First-principles data

We ran rev-vdW-DF2//r2SCAN+rVV10 on the reaction O(g) → O(surface) on initially bare Pd(111), after adsorbing 22.9 O per nm² (0.79 nm² cell) (remark: r2SCAN+rVV10 missed its lab check; a rebuilt layer, which a real surface needn't reach; its electronic state is in doubt; r2SCAN+rVV10's magnetism here may be an artefact) and found that its mean reaction energy (from zero up to this coverage) is -3.87 eV.
When the reaction H(surface) + 1/2 Cl2(g) → Cl(surface) + 1/2 H2(g) on H-passivated Ge(110) (one H per top Ge atom) in which 4.4 H/nm² have been swapped for Cl (1.36 nm² cell) is calculated with rev-vdW-DF2//r2SCAN+rVV10 (remark: r2SCAN+rVV10 missed its lab check on metals), the mean reaction energy (from zero up to this coverage) is -1.57 eV.
We ran rev-vdW-DF2//r2SCAN+rVV10 on the reaction H2O(g) → O(surface) + H2(g) on rearranged form of bare C54-TiSi2(001), after adsorbing 7.7 O per nm² (1.57 nm² cell) (remark: not checked against measurements; a rebuilt layer, which a real surface needn't reach) and found that its mean reaction energy (from zero up to this coverage) is -1.63 eV.
When the reaction HF(g) → F(surface) + 1/2 H2(g) on F adsorbed on clean Ag(111), coverage 1.2 nm⁻² (0.86 nm² cell) is calculated with rev-vdW-DF2//r2SCAN+rVV10 (remark: r2SCAN+rVV10 missed its lab check), the mean reaction energy (from zero up to this coverage) is 0.16 eV.
When the reaction OH(surface) + HF(g) → F(surface) + H2O(g) on GaN(10-10) with OH singly capping each uppermost Ga and H singly capping each uppermost N, 1.0 OH per nm² of which are substituted by F (0.99 nm² cell) is calculated with RPBE//r2SCAN+rVV10 (remark: not checked against measurements), the mean reaction energy (from zero up to this coverage) is -0.31 eV.
When the reaction HCl(g) → HCl(surface, split or whole) on initially bare GaAs(110) surface at HCl coverage of 2.2 nm⁻² (1.35 nm² cell) is calculated with r2SCAN+rVV10 (remark: this method missed its lab check on metals), the mean reaction energy (from zero up to this coverage) is -1.42 eV and the mean reaction energy (from 0.7 per nm² up to this coverage) is -1.48 eV.
When the reaction O(surface) + H2S(g) → S(surface) + H2O(g) on initially bare MgO(100) with 11.4 × 10¹⁴ O cm⁻² replaced by S (1.41 nm² cell) is calculated with HSE06//r2SCAN+rVV10 (remark: not checked against measurements; a rebuilt layer, which a real surface needn't reach; the slab may be too thin), the mean reaction energy (from zero up to this coverage) is 0.64 eV and the mean reaction energy (from 8.5 per nm² up to this coverage) is 0.54 eV.
We ran RPBE//r2SCAN+rVV10 on the reaction O(surface) + F2(g) → 2 F(surface) + 1/2 O2(g) on pristine rutile GeO2(110) after substitution of 2 F for each of 8.4 O/nm² (1.07 nm² cell) (remark: not checked against measurements; sensitive to the slab's thickness) and found that its mean reaction energy (from zero up to this coverage) is -3.60 eV.
When the reaction OH(surface) + 1/2 F2(g) → F(surface) + 1/2 O2(g) + 1/2 H2(g) on α-quartz SiO2(10-10) with 7.6 vicinal silanols per nm², after replacing 0.8 OH per nm² by F (1.31 nm² cell) is calculated with r2SCAN+rVV10 (remark: not checked against measurements), the mean reaction energy (from zero up to this coverage) is -0.50 eV.
We ran HSE06//r2SCAN+rVV10 on the reaction HCl(g) → HCl(surface, split or whole) on initially bare Si(111), with adatoms and rest atoms (2×2), after adsorbing 3.9 HCl per nm² (1.53 nm² cell) (remark: r2SCAN+rVV10 missed its lab check on metals; a rebuilt layer, which a real surface needn't reach) and found that its mean reaction energy (from zero up to this coverage) is -2.58 eV and its mean reaction energy (from 2.0 per nm² up to this coverage) is -2.24 eV.
When the reaction N(g) → N(surface) on N adsorbed on clean W(110), coverage 3.5 nm⁻² (0.85 nm² cell) is calculated with RPBE//r2SCAN+rVV10 (remark: r2SCAN+rVV10 missed its lab check), the mean reaction energy (from zero up to this coverage) is -6.71 eV.
We ran r2SCAN+rVV10 on the reaction 1/2 Br2(g) → Br(surface) on Br adsorbed on clean Rh(111), coverage 5.4 nm⁻² (0.75 nm² cell) (remark: this method missed its lab check; r2SCAN+rVV10's magnetism here may be an artefact) and found that its mean reaction energy (from zero up to this coverage) is -2.38 eV and its mean reaction energy (from 4.0 per nm² up to this coverage) is -2.29 eV.
We ran RPBE//r2SCAN+rVV10 on the reaction HCl(g) → HCl(surface, split or whole) on initially bare Cu2O(111) surface at HCl coverage of 14.5 nm⁻² (1.24 nm² cell) (remark: not checked against measurements; a rebuilt layer, which a real surface needn't reach) and found that its mean reaction energy (from zero up to this coverage) is -0.77 eV and its mean reaction energy (from 9.7 per nm² up to this coverage) is -0.46 eV.
We ran RPBE//r2SCAN+rVV10 on the reaction H(surface) + 1/2 Br2(g) → Br(surface) + 1/2 H2(g) on 4H-SiC(0001):H (1 ML H on the top Si layer) after substitution of 6.1 H nm⁻² by Br (0.98 nm² cell) (remark: r2SCAN+rVV10 missed its lab check on metals; on the hexagonally stacked one of this polytype's two terraces) and found that its mean reaction energy (from zero up to this coverage) is -0.76 eV.
When the reaction O(surface) + F2(g) → 2 F(surface) + 1/2 O2(g) on pristine rutile SnO2(110) after substitution of 2 F for each of 2.3 O/nm² (1.29 nm² cell) is calculated with HSE06//r2SCAN+rVV10 (remark: not checked against measurements; sensitive to the slab's thickness), the mean reaction energy (from zero up to this coverage) is -5.07 eV.
When the reaction H(g) → H(surface) on H adsorbed on clean Co(0001), coverage 28.5 nm⁻² (0.63 nm² cell) is calculated with r2SCAN+rVV10 (remark: this method missed its lab check; a lower structure may exist), the mean reaction energy (from zero up to this coverage) is -2.63 eV.
When the reaction O(surface) + 2 HF(g) → 2 F(surface) + H2O(g) on anatase TiO2(101), fluorinated (5.2 terminal + 5.2 bridging F nm⁻²), with 0.9 O nm⁻² each exchanged for 2 F (1.16 nm² cell) is calculated with rev-vdW-DF2//r2SCAN+rVV10 (remark: not checked against measurements; a rebuilt layer, which a real surface needn't reach), the mean reaction energy (from zero up to this coverage) is -0.20 eV.
When the reaction HCl(g) → HCl(surface, split or whole) on hydroxylated monoclinic ZrO2(-111), with 4.5 bridging OH per nm², after adsorbing 0.8 HCl per nm² (1.33 nm² cell) is calculated with HSE06//r2SCAN+rVV10 (remark: not checked against measurements; a rebuilt layer, which a real surface needn't reach), the mean reaction energy (from zero up to this coverage) is -1.65 eV.
We ran r2SCAN+rVV10 on the reaction HI(g) → I(surface) + 1/2 H2(g) on initially bare Al(100), after adsorbing 6.3 I per nm² (1.27 nm² cell) (remark: this method missed its lab check; a rebuilt layer, which a real surface needn't reach) and found that its mean reaction energy (from zero up to this coverage) is -1.54 eV.
We ran RPBE//r2SCAN+rVV10 on the reaction O(surface) + 2 HF(g) → 2 F(surface) + H2O(g) on clean SrO-terminated tetragonal SrTiO3(001) surface after substitution of 5.0 O nm⁻² by 2 F each (1.21 nm² cell) (remark: not checked against measurements; a rebuilt layer, which a real surface needn't reach) and found that its mean reaction energy (from zero up to this coverage) is -2.52 eV and its mean reaction energy (from 2.5 per nm² up to this coverage) is -2.59 eV.
When the reaction 1/2 Cl2(g) → Cl(surface) on Cl-adsorbed In0.5Ga0.5As(110) (θ = 11.0 Cl/nm², initially adsorbate-free surface) (1.46 nm² cell) is calculated with HSE06//r2SCAN+rVV10 (remark: r2SCAN+rVV10 missed its lab check on metals; a rebuilt layer, which a real surface needn't reach; the alloy is an ordered stand-in), the mean reaction energy (from zero up to this coverage) is -1.47 eV and the mean reaction energy (from 8.2 per nm² up to this coverage) is -1.17 eV.
We ran rev-vdW-DF2//r2SCAN+rVV10 on the reaction HCl(g) → Cl(surface) + 1/2 H2(g) on Cl-adsorbed ZrN(100) (θ = 9.5 Cl/nm², initially adsorbate-free surface) (0.84 nm² cell) (remark: not checked against measurements) and found that its mean reaction energy (from zero up to this coverage) is -1.76 eV.
We ran RPBE//r2SCAN+rVV10 on the reaction O(surface) + Br2(g) → 2 Br(surface) + 1/2 O2(g) on Br-substituted a-Al2O3 (initially bare, 0.9 O nm⁻² replaced, 2 Br for each) (1.11 nm² cell) (remark: not checked against measurements; a rebuilt layer, which a real surface needn't reach; one patch of a glass that a learned potential made) and found that its mean reaction energy (from zero up to this coverage) is -0.20 eV.
When the reaction Cl(g) → Cl(surface) on initially bare Au(100), after adsorbing 17.8 Cl per nm² (1.34 nm² cell) is calculated with rev-vdW-DF2//r2SCAN+rVV10 (remark: r2SCAN+rVV10 missed its lab check; a lower structure may exist; a rebuilt layer, which a real surface needn't reach), the mean reaction energy (from zero up to this coverage) is -2.11 eV.